r2SCAN gives Cd3 In1 Li1 Mg1 O6 (C2, no. 5) a magnetic moment of 0.0 μB/atom.
r2SCAN predicts that Ac1 N1 O4 (P$\bar{6}$2c, no. 190) has a magnetic moment of 0.0 μB/atom.
r2SCAN predicts that As1 Ba1 Tc3 Zr4 (P4/nmm, no. 129) has a magnetic moment of 0.0 μB/atom.
HSE06 predicts that Mo1 Na1 O6 Ta1 (C2/c, no. 15) has a magnetic moment of 0.0 μB/atom.
r2SCAN+rVV10 gives MgSi24As28 (C2/m) a magnetic moment of 0.0 μB/atom.
PBEsol gives ScPt4Zn11 (P4/mmm) a magnetic moment of 0.0 μB/atom.
r2SCAN predicts that Ge2 Si7 Sn1 (I$\bar{4}$m2, no. 119) has a magnetic moment of 0.0 μB/atom.
r2SCAN gives Hg4 Ti5 (P4/nmm, no. 129) a magnetic moment of 0.0 μB/atom.
r2SCAN gives MgPd (P4/mmm) a magnetic moment of 0.0 μB/atom.
r2SCAN predicts that K2 O4 Zn3 (C2/c, no. 15) has a magnetic moment of 0.0 μB/atom.
r2SCAN gives Al1 Ge3 O14 Th1 Y3 (R$\bar{3}$m, no. 166) a magnetic moment of 0.0 μB/atom.
r2SCAN+rVV10 predicts that Hg2 Mg1 Se3 (Imm2, no. 44) has a magnetic moment of 0.0 μB/atom.
HSE06+D3 predicts that F3 Ga2 H6 O6 Tl1 (P$\bar{3}$c1, no. 165) has a magnetic moment of 0.0 μB/atom.
r2SCAN predicts that Ga1 Re1 Si1 (P4/nmm, no. 129) has a magnetic moment of 0.0 μB/atom.
r2SCAN+rVV10 gives Li1 Mg1 Rh1 Sn1 (F$\bar{4}$3m, no. 216) a magnetic moment of 0.0 μB/atom.
r2SCAN gives C2 Sm2 W1 (P4$_2$/mnm, no. 136) (remark: 4f moments left out) a magnetic moment of 0.0 μB/atom.